Calculated properties

PBEsol on rescaled r2SCAN geometries predicts that F in an interstitial position (Fᵢ) in V₂N (divanadium nitride) (P3̄1m) (under 1 bar of F2, if no compound forms) (remark: not checked against measurements) has a log₁₀ ceq (dissolved F atoms per host atom, T = 100 °C) of -4.4, a log₁₀ ceq (dissolved F atoms per host atom, T = 400 °C) of -4.7 and a log₁₀ ceq (dissolved F atoms per host atom, T = 800 °C) of -4.7.

r2SCAN+rVV10 on rescaled r2SCAN geometries gives interstitial F in Ta2AlC (P63/mmc) (under 1 bar each of HF and H2, if no compound forms) (remark: not checked against measurements) a log₁₀ ceq (dissolved F atoms per host atom, T = 100 °C) of -8.7, a log₁₀ ceq (dissolved F atoms per host atom, T = 400 °C) of -6.9 and a log₁₀ ceq (dissolved F atoms per host atom, T = 800 °C) of -6.0.

RPBE on rescaled r2SCAN geometries predicts that interstitial F in HfB2 (P6/mmm) (under 1 bar each of HF and H2, if no compound forms) (remark: not checked against measurements) has a log₁₀ ceq (dissolved F atoms per host atom, T = 100 °C) of -90.0, a log₁₀ ceq (dissolved F atoms per host atom, T = 400 °C) of -52.2 and a log₁₀ ceq (dissolved F atoms per host atom, T = 800 °C) of -34.7.

r²SCAN predicts that the bound vacancy–fluorine pair in Os (osmium) (P6₃/mmc) (vacancies in equilibrium, under 1 bar of F2, if no compound forms) (remark: not checked against measurements) has a log₁₀ ceq (dissolved F atoms per host atom, T = 100 °C) of -44.0, a log₁₀ ceq (dissolved F atoms per host atom, T = 400 °C) of -26.1 and a log₁₀ ceq (dissolved F atoms per host atom, T = 800 °C) of -17.8.

PBEsol on rescaled r2SCAN geometries gives interstitial F in RuO2 (P42/mnm) (under 1 bar each of HF and H2, if no compound forms) (remark: not checked against measurements; run without spin, though r2SCAN would give the crystal moments) a log₁₀ ceq (dissolved F atoms per host atom, T = 100 °C) of -64.8, a log₁₀ ceq (dissolved F atoms per host atom, T = 400 °C) of -37.8 and a log₁₀ ceq (dissolved F atoms per host atom, T = 800 °C) of -25.1.